Q: What does DFT-PBE give for neutral interstitial Ge in SiGe in Pm (silicon-rich, 32 atoms/cell) (remark: doubtful)?
A: The E_form is 2.92 eV.

Task: estimate the PBE0@PBE result for the (001) face of SnF2 (tin fluoride) in P41212 (10.7 Å thick film).
Answer: theoretical direct gap Eg,dir 5.094 eV

Task: estimate the SevenNet-0 (machine-learned potential) result for Sb replacing S (site 3 of 5) in Zn6S5Se in P3m1 (1 of 20 replaced).
Answer: ΔE_sub 2.59 eV

Task: estimate the DFT (r2SCAN) result for the (110) face of Cs2PdPt2Se4 (cesium palladium platinum selenide) in Fmmm (5.7 Å thick film) (remark: doubtful: the cells may differ in a second way, such as a distortion that only some of them made, so their differences needn't come from the stated change).
Answer: ionization energy 3.47 eV

Q: What does HSE06@PBE give for the (010) surface of monoclinic NaOH in P21/m (8.4 Å film)?
A: The theoretical direct gap Eg,dir is 4.343 eV.

Q: What does PET-OMat-S (machine-learned potential) give for the C11b Hf2Cu(100) surface (4.7 Å thick film)?
A: The surface energy is 1.93 J m-2.

Q: What does DFT-PBEsol give for the (11-20) face of CoAg intermetallic in P-6m2 (4.0 Å thick film)?
A: The density of states N(E) averaged over approximately EF ± 0.2 eV is 1.006 states/eV per atom, the spin polarization near EF is -63.86 % and the maximum site-projected spin moment is 1.908 μB.

Q: What does MACE-MPA-0 (machine-learned potential) give for the corundum-type In2O3(0001) surface in R-3c (12.3 Å thick film)?
A: The surface energy is 1.15 J m-2.

Task: estimate the DFT-PBE result for the (110) face of SnGe (tin germanide) in F-43m (hydrogen-terminated film, 6.5 Å thick).
Answer: theoretical band gap Eg 1.12 eV

Q: What does DFT-PBE give for the (100) face of ZrTiN (zirconium titanium nitride) in Pmn21 (4.8 Å thick film)?
A: The mean nearest-neighbour distance is 2.029 Å, the distance between the top and bottom atomic planes of the slab is 3.110 Å and the minimum interatomic distance is 1.933 Å.

In experiments on bulk AgCl (Fm-3m), the band gap is 3.2 eV (298 K).
Task: estimate the hybrid DFT (HSE06) result for the (110) surface of rock-salt AgCl in Fm-3m (15.4 Å film).
Answer: theoretical band gap Eg 2.44 eV

Q: What does DFT (LDA) give for the ZnSiO3(001) surface in C2/m (11.0 Å thick film) (remark: doubtful: it includes the strain energy of another functional's geometry)?
A: The surface energy is 1.09 J m-2.

Q: What does DFT-PBE give for MgSiO3 in C2/m?
A: The min. optical phonon freq. at Γ (imag. as negative) is 141.8 1/cm.

Task: estimate the DFT-PBEsol result for the HfTiGe2Si2(100) surface in C2 (6.5 Å thick film).
Answer: WF 4.19 eV

Task: estimate the PBE+D3(BJ) result for SnWS3Se in P3m1 (ε_biaxial = -1%, strain plane (0001)).
Answer: a-axis lattice constant 3.362 Å and c lattice constant 12.12 Å

Task: estimate the DFT (LDA) result for neutral O in an interstitial position in ZrSnS2Se2 in Pm (pure-element reservoirs, 24-atom supercell) (remark: doubtful: it includes the strain energy of another functional's geometry).
Answer: E_form -2.72 eV